Computed values

r2SCAN+rVV10 run on Si(100)-2×1 with the dangling bond of every dimer atom saturated by one H, etch step H2O2(g) → OH (on the site's neighbour Si) + OH (on the site's own Si), with the surface's Si-Si parted (the first reaction of H2O2 near the Si-O back bond of (*O)2(*SiH)SiH; O inserted in two of its back bonds), A_cell = 1.18 nm² (remark: its k-points omit Γ, so the gap may be too wide) finished: HOMO level of the slab before the etch step (E_vac = 0) = -5.26 eV, lowest unoccupied orbital energy of the initial slab on the absolute vacuum scale = -3.48 eV